Simulation summary

Crystal  Symmetry  Functional  Remark  Formation energy from the elements [eV/atom]
WRe2S2Se4  Cm  r2SCAN+D3(BJ)  -  -0.46
Ge₂S₅  No. 12  SCAN  -  0.04
CuGeF₆  No. 2  SevenNet-l3i5 (machine-learned potential)  -  -2.11
Pb2NbO4  I4/mmm  DFT-HSE06  -  -1.62
CsCaI₃  No. 63  DFT-HSE06  -  -1.84
CsNaMnH₆  No. 216  rSCAN  doubtful: it includes the strain energy of another functional's geometry  -0.13
C₈H₇IO₂Ru  No. 2  optB88-vdW  doubtful: it includes the strain energy of another functional's geometry  -0.22
In₆AlAs₅Sb₂  No. 160  DFT-r2SCAN  -  -0.33
CuZnInSe₃  No. 8  DFT-PBEsol  -  -0.46
Mg₅FeS₆  No. 12  DFT-PBEsol  -  -1.24
CaSn2Te3  P-3m1  DFT-PBEsol  -  -0.70
Ba2Au2AsSb  P-6m2  DFT-r2SCAN  doubtful: it includes the strain energy of another functional's geometry  -1.05
AuAg₄  No. 71  SevenNet-l3i5 (machine-learned potential)  -  -0.02
Nb₂Ru₃  No. 139  DFT-r2SCAN  -  -0.19
ordered Mg₀.₂₅Zn₀.₇₅WSe₄  No. 5  DFT-r2SCAN  -  -0.37
Zr₂VCu₃  No. 123  DFT-PBEsol  -  0.03
Ag₂SnS₂Te  No. 36  DFT-HSE06  -  -0.27
Sc₂MnAuC  No. 123  DFT-HSE06  not the ground state; doubtful: it includes the strain energy of another functional's geometry  -0.51
NaNbS₂  No. 187  RPA@r2SCAN  -  -1.47
Mg₂Sn₃ZnO₆  No. 6  r2SCAN+rVV10  -  -1.83
LaCuAuGe₂  No. 119  r2SCAN+SOC  -  -0.63
Ca₂Pt₂Ga  No. 71  DFT-r2SCAN  -  -1.03
ordered Sn₀.₇₅Si₀.₂₅  No. 122  r2SCAN+rVV10  doubtful: it includes the strain energy of another functional's geometry  0.24
Ag₂InSbSe₄  No. 67  DFT-r2SCAN  -  -0.32